Crystal	Space group	Method	Directionally averaged hole effective mass (harmonic mean) [m0]
Sn₂GeSiO₈	Cmmm, no. 65	WC	1.378